Compound  Symmetry  Case  Theory  Remark  Result
SiO2 on the polar faces of GaN  -  interstitial H (charge -1; 2.0 Å into the GaN from the interface at the N face (000-1) of GaN; nearest its centre are H at 0.0 Å, Ga at 1.7 Å and Ga at 1.8 Å) in a stack  PBEsol on HSE06 geometries  atoms' shifts narrowly missed their lab check; one small model of the interface  defect-induced initial-state ΔE_B(Ga 2p) for one atom at a distance of 1.7 Å from the defect center -0.77 eV; defect-induced initial-state ΔE_B(Ga 2p) for one atom at a distance of 1.8 Å from the defect center -0.75 eV; defect-induced initial-state ΔE_B(Ga 2p) for one atom at a distance of 1.9 Å from the defect center -0.67 eV; initial-state contribution to the defect-induced N 1s binding-energy shift ΔE_B of an individual atom 2.3 Å from the defect center (algebraically lower of 2 distinct shifts at that distance) -0.71 eV; defect-induced initial-state N 1s binding-energy shift for one atom 2.3 Å from the defect center (higher-valued of 2 site types at that distance) -0.59 eV; initial-state contribution to the defect-induced N 1s binding-energy shift ΔE_B of an individual atom 2.4 Å from the defect center (algebraically 3rd highest of 3 distinct shifts at that distance) -0.96 eV
CH4 on Si0.5Ge0.5(100) with Si–OH and Ge–H on every dimer, arranged on alternate sides of the row  -  coverage 0.82 per nm², intact  ωB97M-V//r²SCAN+rVV10  not checked against measurements; one random arrangement of the alloy  E_ads (negative for stable adsorption) -0.17 eV
trisilylamine adsorbed on bare RuAl(110)  -  coverage 1.00 per nm², reacted: split into Si3NH4 (on Al and Ru) and 5 × H (on Ru), 5 Si-H bonds opened  vdW-DF2  the same calculation in r2SCAN+rVV10 missed its lab check  reaction energy for chemisorption from the gas, with reaction at the surface (negative = exothermic) -2.76 eV
gas-phase reaction AlMe2(NC4H8) → AlMe2 + NC4H8  -  NC4H8: pyrrolidino  a collision-limit estimate on r²SCAN-D4//PBE0-D3(BJ)  not checked against measurements  log10 of an upper bound on the high-pressure rate constant in s⁻¹ at 200 °C -20.6; log10 of an upper bound on the high-pressure rate constant in s⁻¹ at 300 °C -13.6; log10 of an upper bound on the high-pressure rate constant in s⁻¹ at 400 °C -8.7
CuAl2  I4/mcm  I migration by the interstitial mechanism, on the way I takes a site of Al and pushes that atom out, at the highest saddle for diffusion in three dimensions, I next to 4 Cu and 5 Al, host Al displaced off the lattice sites  r2SCAN  -  lower vibrational energy ħω of I perpendicular to the migration path (host atoms fixed) 13 meV; higher I vibrational frequency ħω normal to the jump path in a rigid host lattice 17 meV
product complex of the gas-phase reaction Ru(EtCp)2 + SiH(NH2)3 → RuH(EtCp) + Si(NH2)3(cyclo[C(CH2CH3)CHCHCHCH])  -  singlet; second reactant: a molecular model of a hydride on nitride; surface modeled: silicon nitride  ωB97X-D3(BJ)  -  relative entropy at 298 K and 1 bar (vs. separated reactants) -198.6 J/(mol K); q_Hirshfeld (first reactant fragment) 0.02 e
cyclo[CH2CH2CHCHCH] adsorbed on Ni/Si-terminated NiSi(010) (axes b < a < c)  -  -  optB88-vdW//rev-vdW-DF2  the same calculation in rev-vdW-DF2 missed its lab check  formation energy referenced to gas-phase CH4 and H2 3.62 eV
β-silicon nitride  P6_3/m  complex formed by silicon on the nitrogen site and a vacancy on the nitrogen sublattice, charge +2, on the N site with 3 Si at 1.73 to 1.74 Å and the N site with 3 Si at 1.73 Å, atom: N with 4 Si at 1.86 to 1.92 Å, 1.9 Å from the defect  HSE06 ΔSCF on r²SCAN geometries  such values missed their lab check  N 1s XPS chemical shift vs. the equivalent site in the defect-free crystal 2.39 eV; N 1s core-level shift with respect to the site-averaged pristine bulk value 2.09 eV
vertical heterostructure of anti-aligned MoS2 (bottom, AbA) and WS2 (top, BaB) monolayers  -  sites lettered from the bottom, anions in capitals, strained to a common lattice, doped by two symmetric gates, carriers at 300 K, atoms held fixed, steps are vacuum above minus below, each extrapolated to the plane midway between the outermost atoms  rev-vdW-DF2 with spin-orbit coupling  the same calculation in r2SCAN+rVV10 missed its lab check  Δφ (3×10¹³ holes/cm²) 80.8 mV; Δφ (1×10¹³ holes/cm²) 51.1 mV; Δφ (0.3×10¹³ holes/cm²) 39.1 mV; ΔV (undoped) 33.6 mV; potential jump when doped with 0.3×10¹³ e⁻/cm² 50.1 mV; potential jump when doped with 1×10¹³ e⁻/cm² 77.4 mV
gaseous AlH  -  name: aluminium monohydride  binary-encounter-Bethe (BEB) theory on Hartree-Fock orbitals with an ωB97M-V threshold  not checked against measurements  10 eV total electron ionisation (EI) cross-section 0.732 Å²; 12 eV total electron ionisation (EI) cross-section 1.46 Å²; 15 eV total electron ionisation (EI) cross-section 2.42 Å²; 20 eV total electron ionisation (EI) cross-section 3.67 Å²; 30 eV total electron ionisation (EI) cross-section 4.72 Å²; 50 eV total electron ionisation (EI) cross-section 4.90 Å²
isolated Au adatom on the clean, Ti-terminated TiN(111) surface  -  unreacted with the surface  RPBE  the same calculation in r2SCAN+rVV10 missed its lab check; the program warned about an electronic state; the slab's magnetism may be an artefact  energy released on adsorbing a free atom from vacuum (positive if exothermic) 3.59 eV
SnCu2Te3  Imm2  r2SCAN structure, axes a < c < b  r²SCAN + Boltzmann transport with a constant mean free path  not checked against measurements; without dispersion, so weakly bound layers or chains may lie too far apart; its Fermi surface is small, so slight doping could change this greatly; it has a gap, or nearly one, in some functional, so may be no metal  transverse ordinary magnetoresistance Δρ/ρ_0 (three-axis mean, B × mean free path = 100 T·nm) 3.7 %; transverse ordinary magnetoresistance Δρ/ρ_0 (three-axis mean, B × mean free path = 1000 T·nm) 160 %; orbital magnetoresistance with field parallel to current (average of three axes, B times mean free path = 100 T nm) 0.79 %; orbital magnetoresistance with field parallel to current (average of three axes, B times mean free path = 1000 T nm) 10 %